Computed values

Task: estimate the AM05 result for Cs2TeN2 (space group R-3m).
Answer: hole effective mass mh* harmonically averaged over directions 1.488 m_e, polycrystalline shear modulus in the Voigt-Reuss-Hill approximation 6.43 GPa, isotropic Young's modulus in the Voigt–Reuss–Hill (VRH) scheme 16.29 GPa, C11 18.39 GPa and C12 8.65 GPa

Task: estimate the HSE06 result for CdZn3SeTeS2 (space group Amm2).
Answer: theoretical density 4.960 g/cc, average nearest-neighbor distance 2.443 Å, lattice parameter a 4.079 Å, unit cell dimension b 8.214 Å, unit cell dimension c 11.57 Å and average distance between Te and its 4 nearest neighbours 2.628 Å